Simulation summary

With DFT (r2SCAN), we obtain for Pd5AuBi4 (Immm) (at 6 GPa) a cell parameter a of 3.808 Å, a cell length b of 8.691 Å, a length of lattice vector c of 12.24 Å, a density ρ of 12.83 g/cm³, an avg. NN distance rNN of 2.772 Å and a minimum distance from Pd to its nearest neighbors of 2.715 Å.
Calculations on MgCd3Se3Te (Pmm2) (-1% equibiaxial strain in (001)) with DFT (r2SCAN) yield a volume of 23.5 Å^3/atom.